formula & theory & remark & result \\
\hline
tetragonal HfO2(100)/cubic Ho2O3(110) interface & r²SCAN+rVV10 with HSE06 band edges & 4f levels left out & valence offset (film less substrate) 0.375 eV; conduction offset (film less substrate) 1.14 eV \\
CaI2/Cu2WS4 bilayer & r²SCAN+rVV10 with HSE06 band edges & - & electron barrier from the lower sheet into the upper 1.42 eV \\